[r²SCAN] Ti2CoNiSi2 [Pmc21]: lattice parameter a = 3.647 angstrom, unit cell dimension b = 6.915 angstrom, unit cell dimension c = 6.121 angstrom
[WC] MgTl2Cl4 [C2/m], (110) facet, slab thickness = 10.8 Å: CBM depth below vacuum = 2.58 eV
[r²SCAN] hcp Co [P63/mmc], Al substituting for Co, 1 in 36: lattice parameter a = 2.475 angstrom, unit cell dimension c = 4.030 angstrom, ⟨dNN⟩ (dopant site, 12-fold coordination) = 2.511 angstrom, atomic volume change ΔΩ/Ω0 = 1.039 %
[HSE06+D3(BJ)] zirconium disulphide (ZrS2) [P6_3mc], Sb on the Zr site, 1 out of 8 (remark: doubtful: it includes the strain energy of another functional's geometry): substitution energy E_sub = 5.00 eV
[GGA-PBEsol] ZrIrAs [Imm2]: density of states within about 0.2 eV of the Fermi energy = 0.404 states/eV per atom
[optPBE-vdW] RhNi3Si2 [Pmc2_1], (110) facet, slab thickness = 9.6 Å: work function φ = 4.83 eV
[r²SCAN] Zr2MoCu [P4/mmm], (110) facet, slab thickness = 4.7 Å: density of states within about 0.2 eV of the Fermi energy = 0.803 states/eV per atom
[r²SCAN] Rb2TeO2F4 [C2/m], (110) facet, slab thickness = 10.4 Å: γ_surf = 0.21 J m⁻²
[GGA-PBEsol] nickel(II) aluminate (NiAl2O4) [I4_1/amd], Mo on the Al site, 1 out of 8 (remark: doubtful): substitution energy E_sub = 3.75 eV
[r2SCAN-L] YPtAu2 [I-4m2], neutral antisite Y on the Au sublattice (site 2 of 2), 36-atom supercell: density of states within about 0.4 eV of the Fermi energy = 0.376 states/eV per atom
[r²SCAN] Ca2SnTe3 [C2/m]: lattice parameter a = 7.817 angstrom, unit cell dimension b = 13.62 angstrom, unit cell dimension c = 4.520 angstrom
[HSE] Ti4Co7Ge6 [Im-3m], neutral missing Ge atom, 34-atom supercell: density of states within about 0.4 eV of the Fermi energy = 0.306 states/eV per atom
[HSE] Ga8As7Sb [Pm], neutral Ga vacancy (site 2 of 8), 32-atom cell, from the pure elements (remark: doubtful: it includes the strain energy of another functional's geometry): E_f = 3.61 eV
[HSE] Mg2ZnNiO4 [Cmmm] (remark: not the ground state): transverse wave speed cT in a polycrystalline solid = 4.580 km s⁻¹, θD^el = 718.5 K
[LDA] Zn2SeTe [P3m1], neutral missing Te atom (site 3 of 4), 48-atom supercell, referenced to the pure elements (remark: doubtful: it includes the strain energy of another functional's geometry): E_f = 3.79 eV
[r²SCAN] SrFe2OS2 [Pmmn], Ga on the Fe site, x_Ga = 12.5% (remark: not the ground state): lattice parameter a = 3.814 angstrom, unit cell dimension b = 9.389 angstrom, unit cell dimension c = 6.381 angstrom, average distance from the impurity site to its closest neighbour = 1.822 angstrom, atomic volume change ΔΩ/Ω0 = 0.626 %